formula; case; functional; Hirshfeld spin population on the Cp ligand; summed Hirshfeld spin population over the C2H4 ligand atoms; lowest CO ligand spin population (Hirshfeld); max. Hirshfeld spin population per carbonyl ligand
gaseous MnCp(C2H4)(CO)2⁺; doublet, cation of: dicarbonyl(cyclopentadienyl)(ethylene)manganese; ωB97X-D3(BJ); 0.00; 0.02; -0.02; 0.01